First-principles data

## alpha-PbO2-type GeO2 [Pbcn], Ru substituting for Ge, 1 in 8
MGGAC results
net magnetic moment of the simulation cell (spin only): 2.001 μB
highest spin moment of any atom: 1.546 μB

## TiVCl6 [C2/m], Mn substituting for V, 1 in 4
r²SCAN results
net magnetic moment of the simulation cell (spin only): 2 μB
highest spin moment of any atom: 4.467 μB